Computed values

Crystal, Space group, System, Method, Remark, Result
tantalum diboride, "P6/mmm, No. 191", diffusion of interstitial Pt, r²SCAN, not checked against measurements; the ideal crystal is unstable in this method, "migration energy in the (001) plane 4.61 eV; upper bound on the barrier to 3D long-range migration, E_m 5.23 eV; solution energy at the highest saddle point, relative to bulk Pt 11.08 eV; energy cost of the true interstitial over the most stable form, where it replaces a host atom on its site 5.07 eV; direct interstitial hopping barrier (no intermediate substitutional configuration) 0.08 eV"
NbN, P-6m2, "Pd migration by the vacancy mechanism, on Nb's site, paired with a vacancy of Nb", optB86b-vdW on r2SCAN geometries, not checked against measurements; activation energies built on it missed their lab check, "migration energy in the (001) plane 2.25 eV; upper bound on the barrier to 3D long-range migration, E_m 3.20 eV; E_saddle,max (solute hops) − E_min (solute–vacancy pair) 1.82 eV"
boron nitride, "F-43m, No. 216", "diffusion of interstitial Cr, path: the lowest for long-range travel, charge +2", GGA-PBEsol, not checked against measurements, "migration barrier 2.07 eV; activation volume for migration (positive when the barrier increases with pressure) 1.2 Å^3; strain derivative of the migration barrier for biaxial strain in the (001) plane (tensile positive), minimum over orientations -53 meV/%; dE_m/dε for in-plane biaxial strain, (001) plane (ε > 0 in tension, max. over orientations) -26 meV/%; minimum strain derivative of the migration barrier over orientations, uniaxial stress along [110] (tensile strain positive) -217 meV/%; maximum strain derivative of the migration barrier over orientations, uniaxial stress along [110] (tensile strain positive) 191 meV/%"
diffusion of the pair of substitutional Ru and a vacancy on Al sites along the Σ5 (310)[001] symmetric tilt grain boundary in CsCl-type RhAl, -, -, RPBE, not checked against measurements; a path might leave an antisite behind; not relaxed in its magnetic state, migration barrier along [1-30] 4.00 eV